| Compound | Symmetry | Method | Remark | Energy of mixing from LiCd2InTe4 and LiCd2InSe4 in the I-42m structure [meV/atom] |
|---|---|---|---|---|
| LiCd2InTeSe3 | Cm | LAK | doubtful: it includes the strain energy of another functional's geometry | 9.128 |